## hydroxylated monoclinic ZrO₂ (1̄11) facet with 4.5 μ-OH groups per nm², Ti atom (bonded to 4 N, and to O of the surface) of intact adsorbed Ti(NMe2)4, areal coverage of 0.75 per square nanometer
HSE06 ΔSCF on r2SCAN+rVV10 geometries results
remark: its lab check passed, but had no case like this; its calibration, in a metal, may not carry over; a bond of the surface opens; less sure for a transition metal in a compound
Ti 2p3/2 binding energy (referenced to the vacuum level of the adsorbate-free surface, calibrated to one measured line): 460.91 eV

## single Mn adatom on the Au(100) surface
r2SCAN+rVV10 results
remark: this method missed its lab check on barriers
hopping barrier along the easiest diffusion direction: 0.747 eV
exchange diffusion barrier with a surface atom: 0.228 eV

## GeH₃-SiH₃ + OH⁻ + N(CH₃)₄⁺ reaction (aqueous, Ge-Si cleavage, SiGe cluster model), microsolvated by 3 additional H2O, c(preassociated etchant) = 1 mol/L, direct path without an adduct
LC-ωPBE-D3(BJ)/SMD//B3LYP-D4 results
remark: this method missed its lab check
free energy of the pre-reaction complex with respect to the isolated reactants at 25 °C: 24.7 kJ mol⁻¹
Gibbs free energy of the first transition state (Ge-O bond formation and Ge-Si bond cleavage) relative to the separated reactants at 25 °C: 116.3 kJ mol⁻¹
Gibbs free energy of the intermediate (bond cleaved, new group on the central atom) relative to the separated reactants at 25 °C: 108.7 kJ mol⁻¹
ΔG(separated reactants → TS2) at 25 °C (H transfer): 116.9 kJ mol⁻¹
product-complex free energy at 25 °C, referenced to the free reactants: 20.9 kJ mol⁻¹

## amorphous In-Zn-O with In:Zn = 1:2, Zn atom (neighbours O at 1.92, 1.93 and 1.95 Å; nearest metal In at 2.86 Å; 1.81 Å from the defect) at an O vacancy with one H 2.4 Å away (charge 0; as H on metal; the missing O was bonded to 2 In and 1 Zn; the metals nearest to the vacant site are In at 1.8 Å, Zn at 1.8 Å, In at 2.4 Å, In at 3.1 Å and Zn at 3.7 Å)
LAK on r2SCAN geometries results
remark: a learned potential made the glass; this form is never the stable one in HSE06
s-orbital spin population in the atom's PAW sphere: 0.023 electrons
p-projected spin density integrated over the atomic PAW sphere: 0.046 electrons
d-projected spin population within the atomic PAW sphere: 0.014 electrons